titanium-doped tetragonal-phase ZrO2 (P42/nmc), doping level 6.25% of cation sites, clamped to the polar phase's (001) plane at -2% biaxial strain, in its own lowest orientation, one quasi-random Zr30Ti2O64 cell by r2SCAN+rVV10 -> mean Bader charge of Ti 2.33 e, mean Bader charge of Zr 2.69 e, mean Bader charge of O -1.33 e
non-polar orthorhombic HfO2 (space group Pbcn) doped with 6.25 cat.% Ti, clamped to the polar phase's (001) plane at -3% biaxial strain, in its own lowest orientation, one quasi-random Hf30Ti2O64 cell by r2SCAN+rVV10 -> mean Bader charge of Ti 2.38 e, mean Bader charge of Hf 2.73 e, mean Bader charge of O -1.35 e
polar orthorhombic (Pca21) Hf0.5Zr0.5O2 with Ti on 6.25% of the cation sites, (111) film at +1% biaxial strain, one quasi-random Hf15Zr15Ti2O64 cell by r2SCAN+rVV10 -> mean Bader charge of Ti 2.36 e, mean Bader charge of Hf 2.73 e, mean Bader charge of Zr 2.69 e, mean Bader charge of O -1.34 e